TiVO₄ (titanium vanadium oxide) [No. 8]
functional: PET-OMat-S (machine-learned potential)
formation energy referenced to the C2/m phases of VO₂ and TiO₂: 3.286 meV per atom